## gas-phase dissociative electron attachment e⁻ + BMe(NH2)2 → BMe(NH2) + NH2⁻
CCSD(T)//ωB97X-D3(BJ) results
remark: not checked against measurements
thermochemical threshold energy at 0 K: 4.70 eV

## dissociative electron attachment to gas-phase C2F5I yielding F⁻ and CF2ICF2, parent molecule: pentafluoroiodoethane
B2GP-PLYP-D3(BJ)//ωB97X-D3(BJ) results
remark: not checked against measurements
thermochemical threshold energy at 0 K: 1.76 eV

## gas-phase ion-pair formation e⁻ + ZnH(iPr) → Zn(iPr)⁺ + H⁻ + e⁻
r²SCAN-D4//ωB97X-D3(BJ) results
remark: not checked against measurements
thermochemical threshold energy at 0 K: 9.30 eV

## gas-phase dissociative ionization e⁻ + TiCl3(OtBu) → TiCl3⁺ + OtBu + 2 e⁻
ωB97M-V//ωB97X-D3(BJ) results
remark: not checked against measurements
thermochemical threshold energy at 0 K: 13.20 eV

## the gas-phase ion-pair formation e⁻ + SnH2(OH2) → SnH2⁻ + H2O⁺ + e⁻
ωB97M-V//ωB97X-D3(BJ) results
remark: not checked against measurements
thermochemical threshold energy at 0 K: 11.82 eV

## gas-phase dissociative ionization e⁻ + TiCl(NMe2) → TiCl + NMe2⁺ + 2 e⁻
CCSD(T)//ωB97X-D3(BJ) results
remark: not checked against measurements; a ground state's spin is unsure; the ion is taken intact, though it has a lower isomer
thermochemical threshold energy at 0 K: 12.77 eV

## dissociative electron attachment to gas-phase MoO2I2 yielding O⁻ and MoOI2
PBE0-D3(BJ)//ωB97X-D3(BJ) results
remark: not checked against measurements
thermochemical threshold energy at 0 K: 4.43 eV

## gas-phase ion-pair formation e⁻ + HfCl(OMe)2 → HfCl(OMe)⁺ + OCH3⁻ + e⁻
r²SCAN-D4//ωB97X-D3(BJ) results
remark: not checked against measurements
thermochemical threshold energy at 0 K: 10.37 eV

## dissociative ionization of gaseous CoClBr into CoBr + Cl⁺ + 2 e⁻ by electron impact
ωB97M-V//ωB97X-D3(BJ) results
remark: not checked against measurements
thermochemical threshold energy at 0 K: 17.08 eV

## dissociative electron ionisation of an isolated TiF2Cl molecule into TiF2⁺, atomic chlorine and 2 outgoing electrons
ωB97M-V//ωB97X-D3(BJ) results
remark: not checked against measurements
thermochemical threshold energy at 0 K: 12.60 eV

## dissociative electron ionisation of isolated MoO2(NH2) (products: MoO2, NH2⁺, 2 e⁻)
PBE0-D3(BJ)//ωB97X-D3(BJ) results
remark: not checked against measurements
thermochemical threshold energy at 0 K: 15.22 eV

## AgS(g) + e⁻ → Ag(g) + S⁻(g)
ωB97M-V//ωB97X-D3(BJ) results
remark: not checked against measurements
thermochemical threshold energy at 0 K: 0.28 eV

## dissociative ionization of gaseous GeO by electron impact to form Ge⁺ + O + 2 e⁻
B2GP-PLYP-D3(BJ)//ωB97X-D3(BJ) results
remark: not checked against measurements
thermochemical threshold energy at 0 K: 14.51 eV

## gas-phase dissociative electron attachment e⁻ + Hf(NMe2)3(OMe) → Hf(NMe2)2(OMe) + NMe2⁻
PBE0-D3(BJ)//ωB97X-D3(BJ) results
remark: not checked against measurements
thermochemical threshold energy at 0 K: 3.50 eV

## gas-phase dissociative electron attachment e⁻ + Pd(acac)2 → Pd(acac)⁻ + acac, acac: acetylacetonato
ωB97M-V//ωB97X-D3(BJ) results
remark: not checked against measurements
thermochemical threshold energy at 0 K: 2.49 eV

## AgCl⁻ + C2H4 channel of dissociative attachment to AgCl(C2H4) in the gas phase
r²SCAN-D4//ωB97X-D3(BJ) results
remark: not checked against measurements
thermochemical threshold energy at 0 K: -0.33 eV

## gas-phase ion-pair formation e⁻ + MoCp(allyl)(CO)2 → MoCp(allyl)(CO)⁻ + CO⁺ + e⁻
ωB97M-V//ωB97X-D3(BJ) results
remark: not checked against measurements
thermochemical threshold energy at 0 K: 14.87 eV

## gas-phase dissociative ionization e⁻ + Sb(OMe)2 → Sb(OMe) + OCH3⁺ (rearranged) + 2 e⁻
ωB97M-V//ωB97X-D3(BJ) results
remark: not checked against measurements
thermochemical threshold energy at 0 K: 10.00 eV

## gas-phase dissociative ionization e⁻ + ZrMe4 → ZrMe3 + CH3⁺ + 2 e⁻
CCSD(T)//ωB97X-D3(BJ) results
remark: not checked against measurements
thermochemical threshold energy at 0 K: 13.02 eV

## gas-phase dissociative attachment (e + RhH(OAc)2 → OAc⁻ + RhH(OAc))
r²SCAN-D4//ωB97X-D3(BJ) results
remark: not checked against measurements
thermochemical threshold energy at 0 K: 1.21 eV

## gas-phase dissociative electron attachment e⁻ + Hdmamp → CH3C(CH2)(CH3)OH⁻ + NMe2, parent molecule: 1-dimethylamino-2-methyl-2-propanol
ωB97M-V//ωB97X-D3(BJ) results
remark: not checked against measurements
thermochemical threshold energy at 0 K: 2.72 eV

## the gas-phase dissociative electron attachment e⁻ + GeH2(py) → GeH(py) + H⁻, py: pyridine
CCSD(T)//ωB97X-D3(BJ) results
remark: not checked against measurements
thermochemical threshold energy at 0 K: 2.20 eV

## gas-phase dissociative ionization e⁻ + Si(SiMe3)F3 → Si(SiMe3)F2 + F⁺ + 2 e⁻
r²SCAN-D4//ωB97X-D3(BJ) results
remark: not checked against measurements
thermochemical threshold energy at 0 K: 24.22 eV

## the gas-phase dissociative ionization e⁻ + BCl3(SMe2) → BCl2(SMe2)⁺ + Cl + 2 e⁻
PBE0-D3(BJ)//ωB97X-D3(BJ) results
remark: not checked against measurements
thermochemical threshold energy at 0 K: 10.28 eV